formula; space group; functional; result
Ca2YNbO6; C2/m; r2SCAN shifted to the HSE06 gap; "refractive index at 589 nm (along b) 2.04; refractive index at 589 nm (at 26° from a) 2.05; refractive index at 589 nm (at 60° from c) 2.07"
tetragonal FeVNb₂; P4/mmm, No. 123; DFT-r2SCAN; "absorption of a small sphere in water (400 to 700 nm) 11 μm²/μm³; absorption of a small sphere in water (700 to 1350 nm) 3.6 μm²/μm³"